Computed values

According to HSE06 on r2SCAN geometries, a Ga atom (bonded to 4 O at 1.83 to 1.89 Å) in non-crystalline Ga-Zn oxide of metal composition Ga:Zn = 5:1 (melt-quench model no. 2, without defects) (remark: such values missed their lab check; a learned potential made the glass) has a ⁷¹Ga QCC (C_Q) of 12.5 MHz.
According to HSE06 on r2SCAN geometries, a Ga atom (bonded to 4 O; to 5 O without the defect; 2.60 Å from the defect) at an O vacancy (charge 0; the missing O was bonded to 1 Ga and 3 Zn; nearest metals Zn at 1.5 Å, Zn at 1.6 Å, Zn at 1.9 Å, Ga at 2.6 Å and Zn at 3.1 Å) in amorphous In-Ga-Zn oxide (In:Ga:Zn = 1:3:6) (remark: such values missed their lab check; a learned potential made the glass; includes a lasting rearrangement of the glass) has a ⁷¹Ga QCC (C_Q) of 27.2 MHz.
At the LAK on r2SCAN geometries level, a Ga atom (bonded to 4 O; 2.65 Å from the defect) at interstitial H (charge -1; as a hydroxyl; nearest metals Zn at 2.5 Å, Ga at 2.7 Å, Zn at 2.7 Å, In at 2.8 Å and Zn at 2.8 Å) in InGaZnO4 in the amorphous phase (remark: such values missed their lab check; a learned potential made the glass; metals trap two of the electrons, and in HSE06 such forms are almost never as stable as charge +1; includes a lasting rearrangement of the glass) shows a ⁷¹Ga QCC (C_Q) of -14.4 MHz.
According to HSE06 on r2SCAN geometries, a Ga atom (bonded to 4 O at 1.83 to 1.88 Å) (the lower in coupling of 2 such) in amorphous In-Ga-Zn oxide (In:Ga:Zn = 2:2:1) (defect-free, quenched sample 1) (remark: such values missed their lab check; a learned potential made the glass) has a ⁷¹Ga QCC (C_Q) of -18.9 MHz.
At the HSE06 on r2SCAN geometries level, a Ga atom (bonded to 4 O at 1.81 to 1.89 Å) in In-Ga-Zn oxide (amorphous, 1:1:2 metal atomic ratio) (melt-quench model no. 4, without defects) (remark: such values missed their lab check; a learned potential made the glass) shows a ⁷¹Ga QCC (C_Q) of 21.2 MHz.
At the HSE06 on r2SCAN geometries level, a Ga atom (neighbours O at 1.81, 1.84 and 1.84 Å; H at 1.65 Å; nearest metal Zn at 3.12 Å; 1.65 Å from the defect) at an O vacancy holding one H (charge -1; as H on metal; the missing O was bonded to 1 In, 1 Ga and 1 Zn; nearest metals Ga at 1.8 Å, Zn at 2.0 Å, In at 2.5 Å, Zn at 3.0 Å and Zn at 3.3 Å) in amorphous In-Ga-Zn oxide (In:Ga:Zn = 2:1:2) (remark: such values missed their lab check; a learned potential made the glass; it may ionize in a larger cell; metals trap two of the electrons, and in HSE06 such forms are almost never as stable as charge +1; includes a lasting rearrangement of the glass) shows a ⁷¹Ga QCC (C_Q) of 12.6 MHz and an asymmetry parameter η of the electric field gradient tensor of 0.20.
According to HSE06 on r2SCAN geometries, a Ga atom (bonded to 4 O; 3.34 Å from the defect) at an O vacancy (charge +2; the missing O was bonded to 1 In and 2 Ga; nearest metals In at 1.8 Å, Ga at 2.1 Å, Ga at 2.9 Å, Zn at 3.2 Å and Ga at 3.3 Å) in amorphous In-Ga-Zn oxide (In:Ga:Zn = 1:2:1) (remark: such values missed their lab check; a learned potential made the glass) has a ⁷¹Ga QCC (C_Q) of 27.7 MHz.
According to DFT-r2SCAN, a Ga atom (bonded to 4 O; 3.55 Å from the defect) at interstitial H (charge -1; as H on metal; nearest metals Zn at 1.9 Å, In at 1.9 Å, Ga at 2.6 Å, In at 2.8 Å and Zn at 2.8 Å) in In-Ga-Zn oxide (amorphous, 1:3:2 metal atomic ratio) (remark: such values missed their lab check; a learned potential made the glass; usually not the lowest form at this charge; includes a lasting rearrangement of the glass) has a ⁷¹Ga QCC (C_Q) of 33.2 MHz and an asymmetry parameter η of the electric field gradient tensor of 0.42.
According to HSE06 on r2SCAN geometries, a Ga atom (bonded to 4 O; 3.19 Å from the defect) at interstitial H (charge -1; as H on metal; nearest metals In at 1.9 Å, Zn at 2.0 Å, In at 2.0 Å, Ga at 3.2 Å and In at 3.5 Å) in In-Ga-Zn oxide (amorphous, 4:1:1 metal atomic ratio) (remark: such values missed their lab check; a learned potential made the glass; usually not the lowest form at this charge) has a ⁷¹Ga QCC (C_Q) of 20.3 MHz.
At the DFT-r2SCAN level, a Ga atom (bonded to 4 O and 1 H; to 4 O without the defect; 1.84 Å from the defect) at interstitial H (charge -1; as H on metal; nearest metals In at 1.8 Å, Ga at 1.8 Å, In at 3.1 Å, Ga at 3.1 Å and In at 3.4 Å) in amorphous In-Ga-Zn oxide (In:Ga:Zn = 3:1:1) (remark: such values missed their lab check; a learned potential made the glass; usually not the lowest form at this charge) shows a ⁷¹Ga QCC (C_Q) of -10.9 MHz and an asymmetry parameter η of the electric field gradient tensor of 0.42.
At the DFT-r2SCAN level, a Ga atom (bonded to 4 O; 3.99 Å from the defect) at an O vacancy (charge 0; the missing O was bonded to 2 Ga and 1 Zn; nearest metals Zn at 1.6 Å, Ga at 1.6 Å, Ga at 2.7 Å, Zn at 3.7 Å and Ga at 3.7 Å) in amorphous Ga-Zn oxide (Ga:Zn = 1:1) (remark: such values missed their lab check; a learned potential made the glass) shows a ⁷¹Ga QCC (C_Q) of 21.2 MHz and an asymmetry parameter η of the electric field gradient tensor of 0.52.
At the DFT-r2SCAN level, a Ga atom (bonded to 4 O; to 5 O without the defect; 3.56 Å from the defect) at interstitial H (charge +1; as a hydroxyl; nearest metals In at 2.7 Å, In at 2.7 Å, In at 2.7 Å, Ga at 3.0 Å and In at 3.3 Å) in amorphous In-Ga oxide (In:Ga = 1:1) (remark: such values missed their lab check; a learned potential made the glass) shows a ⁷¹Ga QCC (C_Q) of 15.2 MHz and an asymmetry parameter η of the electric field gradient tensor of 0.74.
At the DFT-r2SCAN level, a Ga atom (bonded to 4 O at 1.83 to 1.87 Å) in In-Ga-Zn oxide (amorphous, 2:1:1 metal atomic ratio) (melt-quench model no. 1, without defects) (remark: such values missed their lab check; a learned potential made the glass) shows a ⁷¹Ga QCC (C_Q) of 14.4 MHz and an asymmetry parameter η of the electric field gradient tensor of 0.53.
According to DFT-r2SCAN, a Ga atom (bonded to 4 O; to 5 O without the defect; 2.35 Å from the defect) at an O vacancy (charge 0; the missing O was bonded to 4 Ga; nearest metals Ga at 1.3 Å, Ga at 1.6 Å, Ga at 2.3 Å, Ga at 2.3 Å and Ga at 3.4 Å) in non-crystalline In-Ga oxide of metal composition In:Ga = 1:5 (remark: such values missed their lab check; a learned potential made the glass; the sign means little, as η is near 1) has a ⁷¹Ga QCC (C_Q) of -13.3 MHz and an asymmetry parameter η of the electric field gradient tensor of 0.98.
At the LAK on r2SCAN geometries level, a Ga atom (bonded to 4 O at 1.80 to 1.93 Å) in Ga2O3 in the amorphous phase (melt-quench model no. 2, without defects) (remark: such values missed their lab check; a learned potential made the glass) shows a ⁷¹Ga QCC (C_Q) of 19.6 MHz.
At the r2SCAN with semicore states level, a Ga atom (bonded to 5 O at 1.89 to 1.99 Å) in In-Ga-Zn oxide (amorphous, 5:1:6 metal atomic ratio) (melt-quench model no. 3, without defects) (remark: such values missed their lab check; a learned potential made the glass; the sign means little, as η is near 1) shows a ⁷¹Ga QCC (C_Q) of -13.7 MHz.